We ran rev-vdW-DF2//r2SCAN+rVV10 on the reaction SiCl3* → SiCl2* + Cl* (decomposition of an adsorbed fragment; the group's Cl moves to a surface Si atom that is two bonds from its site, and its Si atom bonds to a surface Si atom that is two bonds from its site) at the two atoms of one dimer (Si-SiCl3 and Si-Cl) on otherwise bare Si(001)-(2×1) (surface supercell of 2.36 nm²) (remark: r2SCAN+rVV10 missed its lab check on barriers; a state with two lone dangling bonds may have a lower, spin-polarized form) and found that its ΔE‡ is 0.78 eV and its ΔE‡_rev is 1.15 eV.

When the etch step (*O)2SiF(OH) + HF(g) + HF(g) → (*O)SiF2(OH) + *OH + HF(g) (HF breaking the Si-O back bond, with a second HF as the proton's relay) on OH-terminated α-quartz SiO2(0001) (9.7 geminal silanols/nm²) (cell area 1.44 nm²) is calculated with ωB97M-V//r2SCAN+rVV10 with a CCSD(T) cluster correction (remark: r2SCAN+rVV10 missed its lab check on barriers; a higher saddle may lie on the way; the saddle may be that of another motion), the Ea from the adsorbed state is 1.69 eV, the transition state energy with respect to the separated reactants is 0.70 eV, the reverse reaction barrier with the products still adsorbed is 1.19 eV and the max_(i<j) (Ej − Ei) along the reaction path, including desorption is 1.79 eV.